Simulation summary

triclinic Pb<sub>6</sub>Te<sub>5</sub>I<sub>2</sub> in P1, no. 1 was studied in PBEsol, where its E<sub>form</sub> equals -0.39 eV per atom.

Within r²SCAN+U, Ti4O5 in I4/m is found to have an E<sub>form</sub> of -2.90 eV per atom.

Within r²SCAN+rVV10, trigonal YC<sub>12</sub>I in P3, no. 143 is found to have an E<sub>form</sub> of -0.17 eV per atom.

Within r²SCAN+U, orthorhombic V<sub>2</sub>CsO<sub>5</sub> in Ama2, no. 40 is found to have an E<sub>form</sub> of -2.42 eV per atom.

tetragonal Ba<sub>5</sub>OTe<sub>4</sub> in P4/nmm, no. 129 was studied in r²SCAN, where its E<sub>form</sub> equals -2.26 eV per atom.

Within r²SCAN, HgF4 in Cmce is found to have an E<sub>form</sub> of -1.06 eV per atom.

La2MnVO6 in P21/c was studied in r²SCAN, where its E<sub>form</sub> equals -3.13 eV per atom.

cubic PtCr<sub>6</sub>W in Pm-3, no. 200 was studied in r²SCAN, where its E<sub>form</sub> equals 0.19 eV per atom.

orthorhombic AuRb<sub>3</sub>Si<sub>4</sub> in Pmmn, no. 59 was studied in r²SCAN+rVV10, where its E<sub>form</sub> equals -0.20 eV per atom.

BaPt2Cu3 in P6/mmm was studied in r²SCAN, where its E<sub>form</sub> equals -0.31 eV per atom.

Within r²SCAN+U, orthorhombic Mn<sub>2</sub>O<sub>4</sub>H in Ima2, no. 46 is found to have an E<sub>form</sub> of -1.67 eV per atom.

Cu2CoO3 in Pmmn was studied in r²SCAN+U+rVV10, where its E<sub>form</sub> equals -0.93 eV per atom.

Within r²SCAN+rVV10, Ca3SiI2 in P-3m1 is found to have an E<sub>form</sub> of -1.02 eV per atom.

KNa2Be3Sb3 in P-62m was studied in HSEsol, where its E<sub>form</sub> equals -0.25 eV per atom.

Within PBE, cubic Mg<sub>3</sub>Gd in Fm-3m, no. 225 is found to have an E<sub>form</sub> of -0.10 eV per atom.

Within PBE, cubic Cu<sub>2</sub>LiSi in Fm-3m, no. 225 is found to have an E<sub>form</sub> of -0.23 eV per atom.